Calculated properties

PBEsol+DMFT predicts that Rb2VBr5 [I4mm] (-1.6% uniaxial strain along [001]) has a long-time d-shell moment in the paramagnet (maximum over sites) of 2.059 Bohr magnetons and an instantaneous d-shell moment (maximum over sites) of 2.298 Bohr magnetons.

PBEsol+DMFT gives CoNiP [P4/nmm] (under biaxial strain of +3% in the (100) plane) a long-time d-shell moment in the paramagnet (maximum over sites) of 0.091 Bohr magnetons, an instantaneous d-shell moment (maximum over sites) of 1.394 Bohr magnetons and a m*/m_band of 1.322.

PBEsol+DMFT predicts that TaNi3 [Pmmn] (+2% uniaxial strain along [100]) has a long-time d-shell moment in the paramagnet (maximum over sites) of 0.070 Bohr magnetons, an instantaneous d-shell moment (maximum over sites) of 1.036 Bohr magnetons and a m*/m_band of 1.273.

PBEsol+DMFT predicts that Ir₁₂Co₂Ru [I4/m] has a long-time d-shell moment in the paramagnet (maximum over sites) of 0.547 Bohr magnetons, an instantaneous d-shell moment (maximum over sites) of 1.582 Bohr magnetons and a m*/m_band of 1.255.

PBEsol+DMFT predicts that FeAl₄ [I4/m] has a long-time d-shell moment in the paramagnet (maximum over sites) of 0.407 Bohr magnetons, an instantaneous d-shell moment (maximum over sites) of 1.731 Bohr magnetons and a m*/m_band of 1.304.

PBEsol+DMFT gives Mn₄C₃O [R3̄m] a long-time d-shell moment in the paramagnet (maximum over sites) of 2.904 Bohr magnetons and an instantaneous d-shell moment (maximum over sites) of 3.231 Bohr magnetons.

PBEsol+DMFT predicts that V₃Fe₄ [I4/mmm] has a long-time d-shell moment in the paramagnet (maximum over sites) of 1.175 Bohr magnetons, an instantaneous d-shell moment (maximum over sites) of 2.034 Bohr magnetons and a m*/m_band of 2.609.

PBEsol+DMFT predicts that Ca₂CoZnO₂S₂ [P3m1] has a long-time d-shell moment in the paramagnet (maximum over sites) of 2.802 Bohr magnetons and an instantaneous d-shell moment (maximum over sites) of 2.842 Bohr magnetons.

PBEsol+DMFT predicts that Cu₃AsS₄ [Pc] has a long-time d-shell moment in the paramagnet (maximum over sites) of 0.017 Bohr magnetons, an instantaneous d-shell moment (maximum over sites) of 0.404 Bohr magnetons and a m*/m_band of 1.004.

PBEsol+DMFT predicts that MgMnCl4 [P2/m] has a long-time d-shell moment in the paramagnet (maximum over sites) of 4.867 Bohr magnetons and an instantaneous d-shell moment (maximum over sites) of 4.880 Bohr magnetons.

PBEsol+DMFT predicts that PdAg₃Au₃In₅ [P3m1] has a long-time d-shell moment in the paramagnet (maximum over sites) of 0.009 Bohr magnetons, an instantaneous d-shell moment (maximum over sites) of 0.625 Bohr magnetons and a m*/m_band of 1.003.

PBEsol+DMFT gives Ni7GeAs2 [I4/mmm] a long-time d-shell moment in the paramagnet (maximum over sites) of 0.067 Bohr magnetons, an instantaneous d-shell moment (maximum over sites) of 0.996 Bohr magnetons and a m*/m_band of 1.354.

PBEsol+DMFT gives Ru8Ga [I4/mmm] a long-time d-shell moment in the paramagnet (maximum over sites) of 0.123 Bohr magnetons, an instantaneous d-shell moment (maximum over sites) of 1.588 Bohr magnetons and a m*/m_band of 1.211.

PBEsol+DMFT gives Mo₂CrRhN [P4/mmm] a long-time d-shell moment in the paramagnet (maximum over sites) of 0.797 Bohr magnetons, an instantaneous d-shell moment (maximum over sites) of 2.167 Bohr magnetons and a m*/m_band of 1.453.

PBEsol+DMFT gives rhombohedral bismuth iron oxide [R3c] (under biaxial strain of -1% in the (112̄0) plane) a long-time d-shell moment in the paramagnet (maximum over sites) of 4.681 Bohr magnetons and an instantaneous d-shell moment (maximum over sites) of 4.710 Bohr magnetons.

PBEsol+DMFT predicts that HfTi₂N₂ [Immm] has a long-time d-shell moment in the paramagnet (maximum over sites) of 0.085 Bohr magnetons, an instantaneous d-shell moment (maximum over sites) of 1.505 Bohr magnetons and a m*/m_band of 1.141.

PBEsol+DMFT predicts that CoNi4Ag3 [P4mm] has a long-time d-shell moment in the paramagnet (maximum over sites) of 1.561 Bohr magnetons and an instantaneous d-shell moment (maximum over sites) of 1.829 Bohr magnetons.

PBEsol+DMFT gives Zr₃Pd₄Sb₄ [I4̄2m] a long-time d-shell moment in the paramagnet (maximum over sites) of 0.000 Bohr magnetons and an instantaneous d-shell moment (maximum over sites) of 0.789 Bohr magnetons.

PBEsol+DMFT predicts that double perovskite LiLa₂RuO₆ has a long-time d-shell moment in the paramagnet (maximum over sites) of 2.318 Bohr magnetons and an instantaneous d-shell moment (maximum over sites) of 2.642 Bohr magnetons.

PBEsol+DMFT gives Tl₂NbBr₂I₄ [I4/mmm] (lattice fixed to that of Cs₂NbBr₂I₄) a long-time d-shell moment in the paramagnet (maximum over sites) of 0.972 Bohr magnetons and an instantaneous d-shell moment (maximum over sites) of 1.724 Bohr magnetons.

PBEsol+DMFT predicts that MnAl₆ [Cmcm] has a long-time d-shell moment in the paramagnet (maximum over sites) of 0.223 Bohr magnetons, an instantaneous d-shell moment (maximum over sites) of 1.887 Bohr magnetons and a m*/m_band of 1.209.

PBEsol+DMFT predicts that Fe₅Ge [Cmmm] has a long-time d-shell moment in the paramagnet (maximum over sites) of 2.239 Bohr magnetons and an instantaneous d-shell moment (maximum over sites) of 2.565 Bohr magnetons.

PBEsol+DMFT predicts that Hf₅CrN₆ [C2/m] (remark: not the ground state) has a long-time d-shell moment in the paramagnet (maximum over sites) of 2.431 Bohr magnetons and an instantaneous d-shell moment (maximum over sites) of 2.731 Bohr magnetons.

PBEsol+DMFT predicts that layered perovskite Sr2MoO4 [I4/mmm] has a long-time d-shell moment in the paramagnet (maximum over sites) of 0.858 Bohr magnetons, an instantaneous d-shell moment (maximum over sites) of 1.847 Bohr magnetons and a m*/m_band of 2.018.

PBEsol+DMFT predicts that Pb₂FeMoO₆ [P4/mmm] has a long-time d-shell moment in the paramagnet (maximum over sites) of 4.605 Bohr magnetons and an instantaneous d-shell moment (maximum over sites) of 4.649 Bohr magnetons.

PBEsol+DMFT predicts that FeRh₄CuGa₂ [P4/mmm] has a long-time d-shell moment in the paramagnet (maximum over sites) of 2.985 Bohr magnetons and an instantaneous d-shell moment (maximum over sites) of 3.117 Bohr magnetons.

PBEsol+DMFT predicts that NiAgB₂F₈ [P3̄m1] has a long-time d-shell moment in the paramagnet (maximum over sites) of 0.994 Bohr magnetons and an instantaneous d-shell moment (maximum over sites) of 1.004 Bohr magnetons.

PBEsol+DMFT predicts that Fe₂CoPd₈ [C2/m] has a long-time d-shell moment in the paramagnet (maximum over sites) of 2.958 Bohr magnetons and an instantaneous d-shell moment (maximum over sites) of 3.074 Bohr magnetons.

PBEsol+DMFT predicts that Cr₂Fe [Fmmm] has a long-time d-shell moment in the paramagnet (maximum over sites) of 1.269 Bohr magnetons, an instantaneous d-shell moment (maximum over sites) of 2.091 Bohr magnetons and a m*/m_band of 2.632.

PBEsol+DMFT gives WRhCoCu [F4̄3m] a long-time d-shell moment in the paramagnet (maximum over sites) of 0.511 Bohr magnetons, an instantaneous d-shell moment (maximum over sites) of 1.531 Bohr magnetons and a m*/m_band of 1.479.

PBEsol+DMFT predicts that Sc2NiAg [P4/mmm] has a long-time d-shell moment in the paramagnet (maximum over sites) of 0.069 Bohr magnetons, an instantaneous d-shell moment (maximum over sites) of 1.024 Bohr magnetons and a m*/m_band of 1.082.

PBEsol+DMFT gives MnFe2CoNi [Fmm2] (+1% uniaxial strain along [010]) a long-time d-shell moment in the paramagnet (maximum over sites) of 1.756 Bohr magnetons and an instantaneous d-shell moment (maximum over sites) of 2.436 Bohr magnetons.